Simulation summary

At the HSE06 on r2SCAN+rVV10 geometries level, a free-standing (100) film of 6 cation layers cut from non-polar orthorhombic (Pbcn) Hf0.5Zr0.5O2 (indexed on a 4.9 × 5.7 × 5.2 Å cell, Hf and Zr in alternate planes, in-plane lattice relaxed, with areas as cut, bare) (remark: not checked against measurements) shows a surface formation energy (mean of both faces) of 1.78 J m-2, an E_rel (reference: bulk monoclinic P21/c) of 634.3 meV per cation, an energy of the uncleaved crystal above the bulk monoclinic phase (space group P21/c) of 84.1 meV per cation and an absolute vacuum-level difference between the two surfaces of 0.00 eV.

According to r2SCAN on r2SCAN+rVV10 geometries, a polar o-phase (Pca21) ZrO₂ (010) film with 6 layers of metal ions and vacuum on both sides (polar axis [001], 1 added O (peroxo) per side per 27 Å² cell) (remark: not checked against measurements) has a surface formation energy (mean of both faces, relative to the crystal and free O2 at 0 K) of 1.92 J m-2, a relative energy (references: bulk monoclinic P21/c and free O₂, 0 K) of 584.8 meV per cation, an energy of the uncleaved crystal above the bulk monoclinic phase (space group P21/c) of 50.0 meV per cation, a reaction energy per O added to the bare film as a peroxide from O₂ (negative if favourable) of 0.092 eV and an absolute vacuum-level difference between the two surfaces of 0.00 eV.